Calculated properties

Q: What does TASK give for a neutral boron vacancy (site 1 of 4) in InB$_{4}$N$_{4}$P (No. 160) (calculated in a cell of 40 atoms)?
A: The density of states within about 0.4 eV of the Fermi level is 0.135 states/eV per atom.

Q: What does PBEsol give for substitutional manganese on the chromium site in PdCr$_{2}$Te$_{4}$ (No. 141) (sublattice concentration 1/8)?
A: The density of states within about 0.4 eV of the Fermi level is 0.488 states/eV per atom, the spin polarisation near the Fermi level is 16.99 %, the net spin moment of the cell is 21.34 μB and the largest spin moment on one atom is 3.125 μB.

Task: estimate the r2SCAN result for a neutral B interstitial in Y6PdIn2 (P-62m) (27-atom cell).
Answer: density of states within about 0.4 eV of the Fermi level 1.113 states/eV per atom

Task: estimate the r2SCAN result for neutral molybdenum on the platinum site (site 5 of 5) in MoCoPt$_{14}$ (No. 123) (calculated in a cell of 32 atoms).
Answer: density of states within about 0.4 eV of the Fermi level 0.932 states/eV per atom, spin polarisation near the Fermi level -3.27 %, net spin moment of the cell 6.872 μB and largest spin moment on one atom 2.347 μB

Task: estimate the HSE06 result for a neutral scandium vacancy (9-fold site) in Sc$_{2}$Zr$_{2}$BiAs (No. 107) (calculated in a cell of 30 atoms).
Answer: density of states within about 0.4 eV of the Fermi level 0.673 states/eV per atom

Q: What does r2SCAN give for substitutional zirconium on the hafnium site in Ti$_{2}$Hf$_{2}$MoC$_{5}$ (No. 166) (sublattice concentration 1/8)?
A: The density of states within about 0.4 eV of the Fermi level is 0.225 states/eV per atom.

Task: estimate the r2SCAN result for Hf substituting for Ti (next to 6 Ga and 6 Ti) in Ti2Ga (Cmcm) (6.25% Hf).
Answer: density of states within about 0.4 eV of the Fermi level 0.920 states/eV per atom

Q: What does HSE06 give for substitutional hafnium on the ruthenium site in B2 VRu (6.25% Hf doping)?
A: The density of states within about 0.4 eV of the Fermi level is 0.804 states/eV per atom.

Q: What does r2SCAN give for Ti substituting for Zr (7-fold site) in Zr5Sn4 (P63/mcm) (1 in 20)?
A: The density of states within about 0.4 eV of the Fermi level is 0.560 states/eV per atom.

Task: estimate the PBEsol result for substitutional antimony on the cobalt site (6-fold site) in Hf$_{4}$Co$_{7}$Ge$_{6}$ (No. 229) (sublattice concentration 1/14).
Answer: density of states within about 0.4 eV of the Fermi level 0.706 states/eV per atom

Q: What does r2SCAN give for a neutral cobalt vacancy (14-fold site) in FeCoAl (No. 156) (calculated in a cell of 36 atoms)?
A: The density of states within about 0.4 eV of the Fermi level is 0.640 states/eV per atom, the spin polarisation near the Fermi level is -41.84 %, the net spin moment of the cell is 39.36 μB and the largest spin moment on one atom is 2.867 μB.

Q: What does LAK give for substitutional antimony on the chromium site in Cr$_{2}$Ir (No. 227) (sublattice concentration 1/16)?
A: The density of states within about 0.4 eV of the Fermi level is 0.772 states/eV per atom.

Task: estimate the HSE06 result for substitutional chlorine on the oxygen site (site 3 of 3) in CuInO$_{3}$ (No. 160) (sublattice concentration 1/21).
Answer: density of states within about 0.4 eV of the Fermi level 0.103 states/eV per atom

Q: What does r²SCAN+SOC give for Ge substituting for Si in Ba3Ga4Si2 (C2/m) (1 in 6)?
A: The density of states within about 0.4 eV of the Fermi level is 0.415 states/eV per atom.

Q: What does HSE06 give for a neutral Ag interstitial in Ag4GaSn (C2/m) (24-atom cell)?
A: The density of states within about 0.4 eV of the Fermi level is 0.243 states/eV per atom.

Q: What does PBEsol give for substitutional lead on the platinum site in fluorite-type PtSn$_{2}$ (sublattice concentration 1/8) (remark: doubtful)?
A: The density of states within about 0.4 eV of the Fermi level is 0.507 states/eV per atom.

Q: What does HSE06 give for a neutral phosphorus vacancy (5-fold site) in Sc$_{2}$Ru$_{12}$P$_{7}$ (No. 174) (calculated in a cell of 42 atoms)?
A: The density of states within about 0.4 eV of the Fermi level is 0.394 states/eV per atom.

Task: estimate the LDA result for ZrRh (No. 63).
Answer: density of states within about 0.4 eV of the Fermi level 0.596 states/eV per atom

Task: estimate the r²SCAN+rVV10 result for substitutional gallium on the niobium site in 2H-NbS$_{2}$ (sublattice concentration 1/8) (remark: doubtful: the cells may differ in a second way, such as a distortion that only some of them made, so their differences needn't come from the stated change).
Answer: density of states within about 0.4 eV of the Fermi level 0.533 states/eV per atom

Q: What does r²SCAN+D3(BJ) give for a neutral silver vacancy in AgAu$_{3}$Cu$_{2}$Sn$_{2}$ (No. 6) (calculated in a cell of 32 atoms)?
A: The density of states within about 0.4 eV of the Fermi level is 0.329 states/eV per atom.

Task: estimate the HSE06 result for substitutional phosphorus on the nitrogen site in ordered Sc$_{1.5}$Al$_{0.5}$N (No. 194) (sublattice concentration 1/16).
Answer: density of states within about 0.4 eV of the Fermi level 0.261 states/eV per atom

Task: estimate the HSE06 result for a neutral manganese vacancy in Cr$_{5}$MnSi$_{2}$ (No. 115) (calculated in a cell of 32 atoms).
Answer: density of states within about 0.4 eV of the Fermi level 0.506 states/eV per atom

Task: estimate the HSE06 result for a neutral antimony vacancy in USbTe (No. 129) (calculated in a cell of 24 atoms).
Answer: density of states within about 0.4 eV of the Fermi level 0.384 states/eV per atom, spin polarisation near the Fermi level 67.75 % and largest spin moment on one atom 2.589 μB

Q: What does r2SCAN give for substitutional hafnium on the zirconium site (site 1 of 2) in ZrCuGa (No. 187) (sublattice concentration 1/12)?
A: The density of states within about 0.4 eV of the Fermi level is 0.391 states/eV per atom.

Task: estimate the r²SCAN+rVV10 result for a neutral Mn vacancy in Sc2Mn3Al (R-3m) (24-atom cell).
Answer: density of states within about 0.4 eV of the Fermi level 0.918 states/eV per atom

Q: What does PBEsol give for a neutral Mo vacancy (site 1 of 3) in Mo5RuIrAl (Pmm2) (32-atom cell)?
A: The density of states within about 0.4 eV of the Fermi level is 0.759 states/eV per atom.

Q: What does HSE06 give for ordered Mg$_{0.75}$Cd$_{1.25}$Si (No. 215)?
A: The density of states within about 0.4 eV of the Fermi level is 0.093 states/eV per atom.

Q: What does HSE06 give for a neutral C vacancy (site 2 of 2) in Zr8Ge2C3N3 (P-3m1) (48-atom cell)?
A: The density of states within about 0.4 eV of the Fermi level is 0.292 states/eV per atom.

Task: estimate the HSE06 result for Ta$_{2}$PtAl$_{3}$ (No. 194).
Answer: density of states within about 0.4 eV of the Fermi level 0.268 states/eV per atom

Task: estimate the r²SCAN+rVV10 result for A15 Mo$_{3}$Ge (No. 223).
Answer: density of states within about 0.4 eV of the Fermi level 0.484 states/eV per atom

Q: What does HSE06 give for a neutral ruthenium vacancy (next to 8 Hf) in ordered Hf$_{0.75}$Zr$_{0.25}$Ru (No. 47) (calculated in a cell of 32 atoms)?
A: The density of states within about 0.4 eV of the Fermi level is 0.211 states/eV per atom.

Task: estimate the r²SCAN+SOC result for neutral silicon on the zinc site in SrZn$_{4}$Si$_{3}$ (No. 123) (calculated in a cell of 32 atoms).
Answer: density of states within about 0.4 eV of the Fermi level 0.184 states/eV per atom